Calculated properties

compound, system, functional, remark, result
SiCl adlayer on the Si-terminated NiSi2(111) surface, 1.15 nm² cell, RPBE//rev-vdW-DF2, not checked against measurements; the surface itself rearranges; at best metastable in rev-vdW-DF2, "mean formation energy per adsorbate (11.3 per nm², against SiH4(g), HCl(g) and H2(g)) 0.09 eV"
an adlayer of CH3O on Mo(321), 1.11 nm² cell, rev-vdW-DF2, -, "mean formation energy per adsorbate (11.7 per nm², against CH4(g), H2O(g) and H2(g)) 0.04 eV"